Compound, Symmetry, Case, Method, Volume [Å³ per atom]
In₄PN₃, P4̄3m, -, AM05, 18.1
TiNbAl₂, P4/mmm, -, BLYP, 17.1
HfMoN₂, P6̄m2, -1.2% biaxial strain in the (11-20) plane, PET-OMat-S (machine-learned potential), 10.9
TiPt₇Si₅Ge₃, Pm, -, PET-OMat-S (machine-learned potential), 16.0